Calculated properties

Ni2CuAl5 (R3m, No. 160)
functional: r²SCAN
formation enthalpy: -0.2 eV/atom